Computed values

crystal, space group, functional, bulk modulus [GPa]
ZnCoY2, P4/mmm, PBEsol, 77
Zn3MgSTe3, Pm, MACE-MPA-0 (machine-learned potential), 44
SnGe2Si2, P1, PET-OMat-S (machine-learned potential), 60
Au3InSb, Pmmn, PET-MAD-S 1.6 (machine-learned potential), 86
ZnPt4Co, P4/mmm, PBEsol, 249
Ag8Pt, I4/mmm, EAM (force field), 104
BiY2Te, R-3m, MACE-MPA-0 (machine-learned potential), 54
Ba2GeO2S2, P2_1/m, MACE-MPA-0+D3(BJ) (machine-learned potential), 43
MgY2Rh3, P-3m1, PET-OMat-S (machine-learned potential), 106
SnCdS2, P6_3mc, PET-MAD-S 1.6 (machine-learned potential), 33
PdCaO3, Cmcm, SG4, 156
MoMnP2, P6_3/mmc, MACE-MPA-0 (machine-learned potential), 169
SrBaSi4, P2/m, PET-MAD-S 1.6 (machine-learned potential), 52
Ni12Co2TiZr, I4/mmm, r2SCAN, 202
AlGa3InP5, Imm2, PBEsol, 81
Au2AgNa3C6, C2/m, r2SCAN, 48
Ba4Mg5Y, P4/mmm, PET-OMat-S (machine-learned potential), 18
PbZrCa2O6, R3, SevenNet-l3i5 (machine-learned potential), 122
Sc12SbAsSe10, C2/m, PET-OMat-S (machine-learned potential), 76
Ga2Ni4ZrHf3Sb2, C2, SevenNet-l3i5 (machine-learned potential), 133
Sn4S5, I4/m, PET-OMAD-S (machine-learned potential), 52
Zn5PdPt4, P4/mmm, PET-MAD-S 1.6 (machine-learned potential), 167
LiNaCs2Se2, P-4m2, PBEsol, 21
Hf5CN4, C2/m, PBEsol, 275